DFT results

At the r2SCAN+D3(BJ) level, CSe2 [P42/mnm, no. 136] (pressure: 1 GPa) shows a lowest optical-branch frequency at the BZ center (negative for an imaginary mode) of 42.62 cm⁻¹. At the evGW@r2SCAN level, C5H3I2N [Fmm2, no. 42] shows a calculated minimum vertical band gap of 6.237 eV. At the N12 level, Ni9AlSn2 [P4/mmm, no. 123] shows an atomic volume of 12.0 Å³ per atom. According to GGA-PBEsol, AlN [Fm-3m] (-3% uniaxial strain along [110]) (remark: doubtful) has an electron effective mass m* of 0.37 m₀. According to HSEsol, YFe2C6 [P6/mmm, no. 191] (keeping the YFe2O6 lattice) has a largest atomic spin magnetic moment of 3.457 Bohr magnetons. According to SevenNet-0 (machine-learned potential), Cu8Al3 [C2/m, no. 12] has a lowest optical-branch frequency at the BZ center (negative for an imaginary mode) of 65.71 cm⁻¹. According to SCAN0, SrPbGe2O6 [Fm-3m, no. 225] (+1.5% [111] uniaxial strain, lateral dimensions fixed) has a calculated minimum vertical band gap of 2.758 eV. According to GAM, Ba4Zr3O10 [I4/mmm, no. 139] (remark: doubtful: it includes the strain energy of another functional's geometry) has an enthalpy of formation of -2.82 eV atom⁻¹. According to evGW0@r2SCAN, Sb7O5F11 [C2, no. 5] (pressure: 5 GPa) has a calculated electronic band gap of 5.58 eV. At the EAM (force field) level, Pt5PdCo6 [Immm, no. 71] ((001) biaxial strain, ε = +1.6%) shows a mean in-plane stress (negative in compression) of 3.071 GPa. At the r2SCAN+SOC level, YIrGe2 [Cmcm, no. 63] shows a DOS within ~0.2 eV of EF of 0.405 states/eV per atom. According to r²SCAN, Nb4AlGeC2 [P-6m2, no. 187] has a C33 of 284.1 GPa, a C44 of 158.4 GPa, a Voigt-Reuss-Hill Poisson ratio ν_VRH of 0.268, a longitudinal sound velocity vl (polycrystalline) of 6.794 km/s, an isotropic aggregate VS of 3.824 km/s and a Debye temperature (elastic) of 519.9 K. According to HSE, AuRhO2 [R-3m, no. 166] (+5.4% shear, axes [1-100] and [0001]) (remark: doubtful: two programs disagree under PBEsol) has an imaginary refractive index (193 nm) of 1.754. At the GGA-PBEsol level, La2Pd4Pt2Al [C2/m, no. 12] (+3.6% [001] uniaxial strain, lateral dimensions fixed) shows a DOS within ~0.2 eV of EF of 0.384 states/eV per atom, an E_strain of 12.83 meV per atom and a uniaxial tensile stress (negative in compression) of 5.969 GPa. At the PET-OMat-S (machine-learned potential) level, CsKGe2P2 [P3m1, no. 156] (remark: without LO-TO splitting) shows a maximum zone-center phonon frequency (no LO-TO splitting) of 338 cm⁻¹. According to BEEF-vdW, BaBi2 [P21/m] has an atomic volume of 39.5 Å³ per atom. According to r²SCAN, Sc2Ge2O5 [P-3m1] has a power reflection coefficient at 589 nm of 22.19 %, a real refractive index (589 nm) of 2.726, an imaginary refractive index (589 nm) of 0.363, a real refractive index (193 nm) of 1.856 and an imaginary refractive index (193 nm) of 1.690. At the EAM (force field) level, TaCo7 [Fm-3m, no. 225] shows a VRH shear modulus G of 68.25 GPa, a Young's modulus (Voigt–Reuss–Hill average) of 182.2 GPa, a C11 of 234.8 GPa, a C12 of 159.2 GPa, a C44 of 101.3 GPa and a Voigt-Reuss-Hill Poisson ratio ν_VRH of 0.335. According to r²SCAN, Rh4CoPtAl6 [P4/mmm, no. 123] (remark: doubtful: it includes the strain energy of another functional's geometry) has an enthalpy of formation of -1.03 eV atom⁻¹. At the BEEF-vdW level, Rb2K2CdP2 [R-3m, no. 166] shows an electron effective mass m* of 0.26 m₀. According to HSE, Mg5PbSSe5 [R3, no. 146] has an atomic volume of 27.3 Å³ per atom. According to GGA-PBEsol, KAcFeH6 [P3m1, no. 156] has a C33 of 46.01 GPa, a C44 of 18.06 GPa, a Voigt-Reuss-Hill Poisson ratio ν_VRH of 0.238, a longitudinal sound velocity vl (polycrystalline) of 3.644 km/s, an isotropic aggregate VS of 2.137 km/s and a Debye temperature (elastic) of 317.5 K. At the HSEsol level, Ag2CuNTe4 [P-42c] (remark: doubtful: it includes the strain energy of another functional's geometry) shows a total energy with respect to the I-4-ordered phase of 7.423 meV per atom. At the r2SCAN-L level, IrSeBr [Pmmn, no. 59] (remark: doubtful: it includes the strain energy of another functional's geometry) shows an enthalpy of formation of -0.39 eV atom⁻¹.